| Compound | Space group | Method | Result |
|---|---|---|---|
| Nb2NiSi2 (niobium nickel silicide) | Immm, orthorhombic | DFT-r2SCAN | electron–phonon coupling constant times mean square phonon energy (r2SCAN, including any spin–orbit correction) 129 meV²; ω_ln 23.2 meV |
| CrB-type scandium monosilicide | - | DFT-r2SCAN | electron–phonon coupling constant times mean square phonon energy (r2SCAN, including any spin–orbit correction) 242 meV²; α²F-weighted log-average phonon energy from r2SCAN, including any correction for SOC 28.3 meV |
| Sc3AlC4 (scandium aluminum carbide) | Immm, orthorhombic | DFT-r2SCAN | electron–phonon coupling constant times mean square phonon energy (r2SCAN, including any spin–orbit correction) 906 meV²; α²F-weighted log-average phonon energy from r2SCAN, including any correction for SOC 44.7 meV |
| Li3Sc5Se8 (lithium scandium selenide) | R-3m, rhombohedral | DFT-r2SCAN | electron–phonon coupling constant times mean square phonon energy (r2SCAN, including any spin–orbit correction) 107 meV²; ω_ln 19.1 meV |